When an isolated sheet of GaSe is calculated with PBEsol+D3(BJ), the IP is 5.6 eV.

We ran DFT-HSE06 on a calcium substitutional on strontium (8-fold site) in Sr3PdP4 (Immm, orthorhombic) (1 in every 12 substituted) (remark: doubtful: it includes the strain energy of another functional's geometry) and found that its substitutional energy is 0.2 eV.

We ran TM on a neutral native silicon interstitial in Sc3Si5 (P31m, trigonal) (cell size N_atoms = 24) (remark: doubtful: the average over energy may be far from the value at the Fermi level itself, and can even change the other way) and found that its density of states within about 0.4 eV of the Fermi energy is 0.403 states/eV per atom.

We ran r2SCAN-L on Br substituting for Te (site 2 of 3) in PtPd3Te8 (C2/m) (1 in 24) and found that its density of states within about 0.4 eV of the Fermi energy is 0.470 states/eV per atom.

We ran WC on the Ca2SiO4 (0 0 1) surface (C2/c, monoclinic) (film 14.9 angstroms in thickness) (remark: doubtful: it includes the strain energy of another functional's geometry) and found that its specific surface energy is 0.7 J m⁻².

When a nickel substitutional on germanium (6-fold site) in titanite-type CaGe2O5 (C2/c, monoclinic) (1 in every 8 substituted) is calculated with r2SCAN+rVV10, the substitutional energy is 3.7 eV.

When the Na3Ca2TaO6 (0 0 1) surface (Fddd, orthorhombic) (film 9.8 angstroms in thickness) is calculated with DFT-HSE06, the E_vac − E_CBM is 0.8 eV.

We ran DFT (LDA) on the KSrRhH6 (1 1 0) surface (F-43m, cubic) (film 5.4 angstroms in thickness) and found that its E_vac − E_CBM is 1.5 eV.

We ran DFT-r2SCAN on an isolated sheet of ZrSnSe4 (Imm2, orthorhombic) (layer count 1) (remark: doubtful) and found that its E_vac − E_CBM is 4.6 eV.

When Nb3Au (P4/mmm, tetragonal) is calculated with DFT-HSE06, the density of states within about 0.2 eV of the Fermi energy is 0.711 states/eV per atom and the average Fermi velocity is 4.801 10⁵ m/s.

We ran DFT-r2SCAN on the (100) surface of LaPdMnGe2 (I-4m2) (4.2 Å film) and found that its density of states within about 0.2 eV of the Fermi energy is 0.489 states/eV per atom, its electron spin polarization in an energy window around E_F is 47.17 % and its largest on-site spin moment is 3.898 μB.

When the Ra2Si (3 1 1) surface (Fm-3m, cubic) (film 9.7 angstroms in thickness) is calculated with DFT-HSE06, the density of states within about 0.2 eV of the Fermi energy is 0.676 states/eV per atom.

We ran DFT-HSE06 on the CsTiO6I (11-20) surface (P312, trigonal) (film 7.8 angstroms in thickness) and found that its mean nearest-neighbor separation is 1.942 Å, its slab thickness between the outermost nuclei is 7.871 Å and its shortest interatomic distance is 1.625 Å.

We ran SG4 on CaTl3 (Pm-3m, cubic) and found that its density of states within about 0.4 eV of the Fermi energy is 0.538 states/eV per atom.

We ran r2SCAN+SOC on a neutral Y-on-Pt antisite in La2YPt2 (P4/mbm) (30-atom cell) and found that its density of states within about 0.4 eV of the Fermi energy is 0.939 states/eV per atom.

We ran DFT-HSE06 on the Ag3ZnIn3 (0001) surface (P63/mmc, hexagonal) (film 6.7 angstroms in thickness) and found that its density of states within about 0.2 eV of the Fermi energy is 0.486 states/eV per atom.